DFT results

Within DFT (PBEsol), tetragonal ordered Mg₀.₅Zn₀.₅O (P4/mmm, tetragonal) (+1.5% shear strain between [001] and [100]) is found to have an electron effective mass of 0.24 electron masses. cubic ordered Cs₀.₂₅K₀.₇₅I (Pm3̄m, cubic) was studied in PBEsol+D3, where its electron effective mass equals 0.33 electron masses. tetragonal Ca₂P₂Zn (I4/mmm, tetragonal) was studied in DFT (PBE) (remark: doubtful), where its electron effective mass equals 0.77 electron masses. Within DFT (PBEsol), Ca2ZnN2 (I4/mmm) is found to have an electron effective mass of 1.21 electron masses. Within DFT-LDA, tetragonal Ga₂HgSe₄ (I4̄, tetragonal) (on the lattice of HgGa2S4) is found to have an electron effective mass of 0.10 electron masses. trigonal Nb₂O₆Pb (P3̄1m, trigonal) was studied in r2SCAN meta-GGA, where its electron effective mass equals 1.07 electron masses. Measurements on BP (F-43m) find an electron mass of 0.67 m_e (zincblende, 300 K). zinc-blende BP was studied in GLLB-SC, where its electron effective mass equals 0.31 electron masses. rhombohedral B₆O (R3̄m, rhombohedral) (-3% biaxial strain in the (0001) plane, other dimensions held) was studied in LAK, where its electron effective mass equals 0.32 electron masses. Measurements on unstrained CSi (zincblende, F-43m) find an electron mass of 0.31 m_e. Within DFT-LDA, zinc-blende CSi (+3% biaxial strain in the (110) plane) is found to have an electron effective mass of 0.30 electron masses. Within r2SCAN meta-GGA, cubic F₂Hg (Fm3̄m, cubic) is found to have an electron effective mass of 0.32 electron masses. Within r2SCAN meta-GGA, rhombohedral CCaN₂ (R3̄m, rhombohedral) (+1.6% biaxial strain in the (0001) plane, other dimensions held) is found to have an electron effective mass of 0.60 electron masses. Within DFT (PBE), beta-BiKS₂ (on the lattice of TlBiS2) is found to have an electron effective mass of 0.25 electron masses. argutite (GeO₂) (at 6 GPa) was studied in r²SCAN+D3(BJ), where its electron effective mass equals 0.27 electron masses. wurtzite AlN (P6₃mc, hexagonal) (+3% uniaxial strain along [1-100], other dimensions held) was studied in DFT (PBEsol), where its electron effective mass equals 0.28 electron masses. cubic F₂Sr (Fm3̄m, cubic) (+1.5% biaxial strain in the (110) plane, other dimensions held) was studied in DFT (PBEsol), where its electron effective mass equals 0.51 electron masses. Measurements on SZn (cubic, F-43m) at ambient pressure find an electron mass of 0.34 m_e. zinc-blende SZn (at 2.5 GPa) was studied in DFT (PBE), where its electron effective mass equals 0.18 electron masses.